{"compound": "10H-SiC", "space_group": "P3m1", "system": "-1% uniaxial strain along [0001]", "method": "GFN1-xTB (tight binding)", "electron effective mass m* [m₀]": 0.61, "measured": "unstrained SiC (alpha, wurtzite, P63mc): electron mass 0.6 m_e (300 K)"}
{"compound": "bismuth scandium iron oxide Bi2ScFeO6", "space_group": "R3", "method": "PBE", "ΔHf [eV per atom]": -1.77}
{"compound": "MgSnN2", "space_group": "P-6m2", "method": "PBE", "remark": "doubtful", "electronic density of states near the Fermi level (within about 0.2 eV) [states/eV per atom]": 0.048}
{"compound": "indium telluride In7Te10", "space_group": "R32", "system": "+1.2% biaxial strain in the (11-20) plane", "method": "PET-MAD-S 1.6 (machine-learned potential)", "E_strained − E_unstrained [meV atom⁻¹]": 1.215, "⟨σ∥⟩ (tension positive) [GPa]": 0.427}